Simulation summary

Formula	Case	Functional	Closest H-Al separation at the solute atom [Å]	Q_Bader(H solute) [e]	Voronoi volume of the H solute [Å3]
interstitial H at the (211) twin boundary in θ-CuAl2	most favorable segregation site, 1 solute per 0.74 nm²	r2SCAN	1.78	-1.01	12.0